a-SiO2 with a surface OH coverage of 4.1 per nm², HfCl4 adsorbed on a full inhibitor layer of phenylphosphonic acid (bound by PhPO3H2 + OH* → PC6H6O3* + H2O; 3.4 per nm²), supercell area of 1.45 nm² | transition-state theory on ωB97M-V//r2SCAN+rVV10 (remark: not checked against measurements; one patch of a glass that a learned potential made; the slab has a lower form; with estimated vibrations) | k_B T² d ln k_des/dT for molecular desorption at 250 °C: 1.82 eV | 150 °C rate constant for desorption as the intact molecule, as log10(k/s⁻¹): -3.8 | 250 °C rate constant for desorption as the intact molecule, as log10(k/s⁻¹): 0.4 | 350 °C rate constant for desorption as the intact molecule, as log10(k/s⁻¹): 3.2